Within rev-vdW-DF2, AgCuBr4 (#15) is found to have a volumetric mass density of 5.31 g/cm3, an E_hull (compound itself excluded from the hull) of 15 meV/atom and a density of states at the Fermi level of 0.73 per eV per atom. Na2LiPt3 (#166) was studied in GGA-PBE, where its volumetric mass density equals 9.91 g/cm3, its E_hull (compound itself excluded from the hull) equals -27 meV/atom, its cohesive energy (E_coh) equals 3.81 eV atom⁻¹ and its density of states at the Fermi level equals 0.24 per eV per atom. PtSe2Br6 (#2) was studied in rev-vdW-DF2, where its volumetric mass density equals 4.99 g/cm3 and its E_hull (compound itself excluded from the hull) equals 64 meV/atom. Within r²SCAN, NaFe2CrS4 (#156) is found to have a volumetric mass density of 3.55 g/cm3 and a cohesive energy (E_coh) of 4.07 eV atom⁻¹.